HISS run on ytterbium platinum boride (YbPt2B) (P6222, hexagonal), (11-20)-oriented surface, slab thickness = 6.2 Å finished: calculated E_g = 0.00 eV
DFT (r2SCAN) run on intermetallic PdAu3Cu2In3 (P-62m, hexagonal), (10-10)-oriented surface, slab thickness = 19.8 Å finished: nearest-neighbor distance averaged over all atoms = 2.719 Å, vertical distance between the film's topmost and bottommost nuclei = 17.92 Å, minimum interatomic distance = 2.665 Å
HSEsol run on cesium plutonyl chloride (Cs2PuO2Cl4) (C2/m, monoclinic), (001)-oriented surface, slab thickness = 5.9 Å finished: ionisation energy = 7.70 eV
HISS run on lanthanum samarium nitride (LaSmN2) (P4/mmm, tetragonal) (remark: doubtful: the run may have ended in a false, metastable or unconverged electronic or spin state) finished: largest on-site spin moment = 5.202 μB
TASK run on BaCu2In (P63/mmc), (10-10) surface, 7.8 Å film (remark: doubtful) finished: DOS within ~0.2 eV of E_F = 0.404 states/eV per atom
N12 run on intermetallic PtNi2 (C2/m, monoclinic), (100)-oriented surface, slab thickness = 3.9 Å finished: DOS within ~0.2 eV of E_F = 1.708 states/eV per atom, DOS spin polarization near E_F = -78.14 %, largest on-site spin moment = 0.837 μB
HISS run on ordered Ga0.2Al0.8As0.6Sb0.4 (I-4m2, tetragonal), (100)-oriented surface, slab thickness = 6.2 Å finished: E_vac − E_CBM = 4.82 eV
DFT (PBEsol) run on intermetallic YIrSn (Pnma, orthorhombic), Pt_Ir, 1 in every 8 substituted finished: substitution energy E_sub = -0.77 eV
WC+SOC run on HfTe (P-6m2), (11-20) surface, 7.4 Å film finished: E_vac − E_CBM = 3.71 eV
DFT (r2SCAN) run on MgLa2HfO6 (P21/c), S substituting for O (site 1 of 3), 1 in 24 (remark: doubtful: the cell isn't fully relaxed) finished: substitution energy E_sub = 4.02 eV
hybrid DFT (HSE06) run on ordered Ga0.5Al0.5Sb (C222, orthorhombic), Te_Sb, 10% Te substitution finished: DOS within ~0.4 eV of E_F = 0.329 states/eV per atom
r2SCAN+SOC run on La6GeTe5 (C2/m, monoclinic), Br_Te (site 3 of 3), 1 in every 15 substituted finished: DOS within ~0.4 eV of E_F = 0.565 states/eV per atom
mBEEF run on ordered In0.375Ga0.5Al0.125Sb (Cm, monoclinic), neutral Sb_In (site 1 of 3), periodic cell with 48 atoms (remark: doubtful: the moment doesn't fit the electron count, so bands are partly filled on this k-mesh) finished: total spin magnetic moment of the cell = 0.649 μB, largest on-site spin moment = 0.097 μB
r2SCAN+rVV10 run on In6N2P3As (P3m1, trigonal), S_N (site 2 of 2), 1 in every 8 substituted (remark: doubtful: the moment doesn't fit the electron count, so bands are partly filled on this k-mesh) finished: total spin magnetic moment of the cell = 0.778 μB, largest on-site spin moment = 0.054 μB
DFT (r2SCAN) run on intermetallic MnCo4Al5 (P4/mmm, tetragonal) (remark: doubtful) finished: elastic stiffness constant C13 = 110.5 GPa, elastic stiffness constant C33 = 244.8 GPa, elastic stiffness constant C44 = 151.1 GPa, largest on-site spin moment = 2.811 μB, Poisson's ratio (Hill) = 0.218, polycrystalline P-wave velocity = 6.974 km s⁻¹
r2SCAN+D3(BJ) run on Hf2TiSSe5 (P1) finished: volume per atom = 23.6 A^3/atom
MACE-MPA-0 (machine-learned potential) run on hedyphane (Ca2Pb3As3O12Cl) finished: formation energy per atom = -1.90 eV/atom
DFT (r2SCAN) run on intermetallic Au4Ag5In, slab model of the (100) surface, approximately 7 Å thick, indexed in the ordered unit cell, with Li on the outermost Ag sites (remark: doubtful) finished: DOS within ~0.2 eV of E_F = 0.231 states/eV per atom
PET-OMAD-S (machine-learned potential) run on ordered InP0.5Sb0.5 (P21/m, monoclinic), (010)-oriented surface, slab thickness = 11.0 Å finished: γ_surf = 0.42 J/m²
DFT (r2SCAN) run on silicon dioxide (SiO2) (P1, triclinic), Pd_Si (site 2 of 4), 1 in every 8 substituted finished: substitution energy E_sub = 10.72 eV
WC run on cubic lanthana, neutral v_La (site 2 of 2), periodic cell with 40 atoms finished: calculated largest gap near E_F = 3.704 eV, calculated HOMO-LUMO energy gap ΔE_HL = 0.000 eV [experimental value: La2O3 (C-form, Ia-3): optical gap = 5.6 eV (film, onset of strong absorption, UV absorption edge)]
DFT-LDA run on chromium nitride (Cr8N) (P42/mnm, tetragonal), (100)-oriented surface, slab thickness = 16.5 Å finished: DOS within ~0.2 eV of E_F = 1.019 states/eV per atom
AM05 run on intermetallic Mg3Al13 (Amm2, orthorhombic), neutral v_Al (site 7 of 7), 32-atom simulation cell, Mg-rich chemical potentials (remark: doubtful: it includes the strain energy of another functional's geometry) finished: formation enthalpy = 1.09 eV
DFT (PBEsol) run on magnesium hafnium sulfide (MgHf2S4) (C2/m, monoclinic), (110)-oriented surface, slab thickness = 10.2 Å finished: WF = 4.13 eV